Calculated properties

At the DFT-r2SCAN level, SrIrRhB2 (F222) (1 + 1 superlattice) shows an average bond length from Rh to its 4 closest atoms of 2.143 Å.